[r2SCAN+rVV10] ferroelectric o-phase (Pca21) Hf0.5Zr0.5O2 (001) layer between two grounded Ta-terminated TaN (111) contacts, 8 cation planes thick, ordered alloy, rock-salt TaN strained to fit the film, abrupt single-domain model, polarization counted from cubic fluorite, with 1 O removed for each outermost cation at its top interface, polarized toward the top interface, at the interface that the polarization points away from (remark: not checked against measurements; an electrode reconstructed): areal density of contacts between oxygen in the film and tantalum in the electrode = 22.7 per nm², shortest O(film)–Ta(electrode) distance = 2.12 Å, mean contact distance between the film's oxygen and the electrode's tantalum atoms = 2.18 Å, areal density of contacts between zirconium in the film and tantalum in the electrode = 13.9 per nm², shortest Zr(film)–Ta(electrode) distance = 2.90 Å, mean contact distance between the film's zirconium and the electrode's tantalum atoms = 3.44 Å
[r2SCAN+rVV10] Ta-terminated TaN(111) / ZrO2 (001) (monoclinic, space group P21/c) / Ta-terminated TaN(111) capacitor with shorted electrodes, 8 cation planes thick, clamped to the polar phase's lattice, twofold axis a along the polar phase's long axis, rock-salt TaN strained to fit the film, abrupt single-domain model, at the wider of its two interfaces (remark: not checked against measurements; the film reconstructed here): areal density of contacts between oxygen in the film and tantalum in the electrode = 18.8 per nm², shortest O(film)–Ta(electrode) distance = 2.06 Å, mean contact distance between the film's oxygen and the electrode's tantalum atoms = 2.21 Å, areal density of contacts between zirconium in the film and tantalum in the electrode = 28.8 per nm², shortest Zr(film)–Ta(electrode) distance = 2.81 Å, mean contact distance between the film's zirconium and the electrode's tantalum atoms = 3.35 Å